PBEsol+DMFT predicts that tin replacing niobium (Sn(Nb)) in niobium(II) sulfide in #156 (1 out of 18) has a largest lasting moment of a d shell in the paramagnet of 0.154 μB and a largest instantaneous moment of a d shell of 1.729 μB.

PBEsol+DMFT gives a neutral Mn vacancy in LiCu3MnSe4 in P-43m (36-atom cell) (remark: doubtful: differences from other cells or methods may come from unequal k-meshes, smearings or other settings) a largest lasting moment of a d shell in the paramagnet of 3.232 μB and a largest instantaneous moment of a d shell of 3.511 μB.

PBEsol+DMFT predicts that D019 MoCo3 in #194 has a largest lasting moment of a d shell in the paramagnet of 0.268 μB and a largest instantaneous moment of a d shell of 1.770 μB.

PBEsol+DMFT gives sodium replacing silicon (Na(Si)) in CsCl-type ruthenium monosilicide in #221 (1 out of 16) a largest lasting moment of a d shell in the paramagnet of 0.064 μB and a largest instantaneous moment of a d shell of 1.395 μB.

PBEsol+DMFT predicts that MgV2O5 in #63 has a largest lasting moment of a d shell in the paramagnet of 1.014 μB and a largest instantaneous moment of a d shell of 1.593 μB.

PBEsol+DMFT predicts that CrWN2 in Cm has a largest lasting moment of a d shell in the paramagnet of 2.378 μB and a largest instantaneous moment of a d shell of 2.809 μB.

PBEsol+DMFT gives cadmium replacing germanium (Cd(Ge)) in beta-molybdenum digermanide in #139 (1 out of 18) a largest lasting moment of a d shell in the paramagnet of 0.157 μB and a largest instantaneous moment of a d shell of 1.732 μB.

PBEsol+DMFT gives rock salt vanadium(III) nitride in #225 a largest lasting moment of a d shell in the paramagnet of 0.407 μB, a largest instantaneous moment of a d shell of 1.776 μB and a mass enhancement of the quasiparticles of 1.561.